Calculated properties

1. unmodified platinum (111), ordered monolayer of the thiol C7H8S (R-SH → RS* + ½ H2, R = benzyl), 5 molecules per nm², 2 per cell: optB88-vdW on rev-vdW-DF2 geometries (remark: this kind of calculation missed its lab check; such changes were mostly too negative; noisy by about 0.05 eV) Φ_coated − Φ_uncoated -2.23 eV
2. wurtzite-type Zn0.67Mg0.33O(0001) capacitor with Hf-terminated HfN(111) electrodes at zero bias, 8 cation planes thick, ordered alloy with zigzag chains of the rarer cation, rock-salt HfN strained to fit the film, single domain: RPBE on r2SCAN+rVV10 geometries (remark: the same calculation in r2SCAN+rVV10 missed its lab check; an interface reacted; carriers spilled into the film in r2SCAN+rVV10, so barriers and fields reflect a pinned band edge, not the interface; includes any change in the interface's bonding) electron barrier with polarization pointing away from the electrode minus that with it pointing toward the electrode 0.76 eV
3. unmodified tungsten (110), ordered monolayer of the carboxylic acid C3H6O2 (R-COOH → RCOO* + ½ H2, R = ethyl): r2SCAN+rVV10 on rev-vdW-DF2 geometries (remark: this kind of calculation missed its lab check; at one density or more, a carboxylate has bent over, and binds through its carbon too) SAM packing density with the lowest energy per adsorbate (3.54 vs 4.04 vs 4.72) 3.54 molecules/nm²
4. wurtzite GaN (P6_3mc, hexagonal), substitutional arsenic impurity at the nitrogen site paired with a substitutional lithium impurity at the gallium site, charge +1, spin 1/2, about C1 symmetry, nucleus: N with 1 Li at 1.89 Å and 3 Ga at 1.90 to 1.93 Å, 2.75 Å from the atom with the most spin: HSE06 (remark: a lower, rearranged state exists) ¹⁴N isotropic hyperfine coupling constant 25.9 MHz, nitrogen-14 anisotropic hyperfine parameter (A∥ − a)/2 8.28 MHz, quadrupolar coupling constant C_Q for nitrogen-14 -1.13 MHz, EFG asymmetry parameter η 0.41, spin-up minus spin-down electron count in the atom's Voronoi cell 0.164 electrons, s-orbital spin population in the atom's PAW sphere 0.011 electrons
5. amorphous In-Zn oxide (In:Zn = 1:2), random atom, defect-free: HSE06 ΔSCF on r2SCAN geometries (remark: not checked against measurements; a learned potential made the glass) O 1s XPS binding energy shift from the oxygen average of the defect-free film, mean of the 6 sites coordinated to 3 In and 1 Zn 0.03 eV, O 1s XPS binding energy shift from the oxygen average of the defect-free film, mean of the 19 sites coordinated to 1 In and 3 Zn 0.05 eV, mean O 1s core-level binding-energy shift over the 3 sites bonded to 4 Zn (relative to the O mean in the defect-free film) 0.33 eV, mean Zn 2p binding energy of 14 sites minus that of all Zn atoms in the defect-free film 0.11 eV, E_b(Zn 2p, lowest of 14 sites) − E_b(Zn 2p, defect-free film mean) -0.16 eV, highest of 14 site-resolved zinc 2p binding-energy shifts, with the zinc mean in the defect-free film taken as zero 0.69 eV
6. Ga2O3 in the amorphous phase, O atom (bonded to 3 Ga; 2.61 Å from the defect) at an O vacancy (charge 0; the missing O was bonded to 3 Ga; nearest metals Ga at 1.4 Å, Ga at 1.5 Å, Ga at 2.8 Å, Ga at 3.2 Å and Ga at 3.3 Å): HSE06 on r2SCAN geometries (remark: such values missed their lab check; a learned potential made the glass) ¹⁷O NMR quadrupolar coupling parameter C_Q 6.26 MHz
7. Ir in place of one Si atom 1.4 Å below the Si-terminated NiSi2(111) surface: BEEF-vdW on rescaled rev-vdW-DF2 geometries (remark: the same calculation in rev-vdW-DF2 missed its lab check on pure metals) substitution energy E_sub (Ir on the Si site, elemental solid reference states) 0.10 eV, energy of segregation from the corresponding site 4.6 Å deep to this site (negative if favorable) 0.24 eV
8. a-In–Ga–Zn–O with cation ratio In:Ga:Zn = 1:3:2, nearest metal to an H on metal at interstitial H (charge -1): LAK ΔSCF on r2SCAN geometries (remark: not checked against measurements; a learned potential made the glass; without the cell's charged background, about 0.2 eV higher per unit of positive charge; some sites include a lasting rearrangement of the glass; most sites probably have a lower form) avg. ΔBE(Ga 2p) (12 Ga sites, vs. mean Ga BE of the defect-free film) -0.27 eV, lowest shift in Ga 2p core-electron binding energy (ΔCEBE) among 12 gallium sites, measured from the gallium mean in the defect-free film -0.74 eV, highest Ga 2p core-level shift among 12 Ga sites, relative to the mean Ga 2p binding energy of the defect-free film 0.08 eV, Ga 2p XPS binding energy shift from the gallium average of the defect-free film, mean of the 5 sites coordinated to 3 O and 1 H -0.28 eV, Ga 2p XPS binding energy shift from the gallium average of the defect-free film, mean of the 6 sites coordinated to 4 O and 1 H -0.27 eV, avg. ΔBE(In 3d) (5 In sites, vs. mean In BE of the defect-free film) -0.10 eV